Calculated properties

With r2SCAN+rVV10, we obtain for an isolated slab with 5 metal-atom layers built from bulk ferroelectric Pca21 HfO₂ in the (111) orientation (top and bottom surfaces each with 2 NH replacing oxygen per 45 Å² cell, polar direction c) (remark: not checked against measurements) a mean bond length of N bound to 4 cations (inside the film) of 2.12 Å and a mean Bader charge of N bound to 4 cations (inside the film) of -1.68 e.
Calculations on the polar dissociation of an isolated GeOF₂ molecule to GeF₂⁺ and O⁻ by electron impact with B2GP-PLYP-D3(BJ)//ωB97X-D3(BJ) (remark: not checked against measurements) yield a thermochemical threshold at 0 K of 13.07 eV.